Calculated properties

## Si(001)-(2×1):H at −3.0% in-plane strain, neutral In atom on Si's site, lateral cell size 2.22 nm²
r2SCAN+rVV10 results
mean length of the In atom's bonds to the host (in the sixth atomic layer): 2.50 Å
mean length of the In atom's bonds to the host (in the ninth atomic layer): 2.50 Å
mean length of the In atom's bonds to the host (in the top atomic layer, without that site's H): 2.53 Å